Calculated properties

## tetragonal Ni$_2$Si$_2$Zr in I4/mmm, zinc incorporated on the nickel sublattice (Zn$_{Ni}$), substituted fraction x = 1/10
HSE06 results
DOS within ~0.4 eV of E$_F$: 0.340 states/eV per atom

## rhombohedral Co$_5$Fe in R32, chromium incorporated on the iron sublattice (Cr$_{Fe}$), substituted fraction x = 1/4
r2SCAN results
lattice parameter a: 4.288 Å
lattice constant c: 12.32 Å
average distance from the dopant site to its 12 nearest neighbors: 2.513 Å
ΔV$_{atom}$/V$_{atom}$: 0.479 %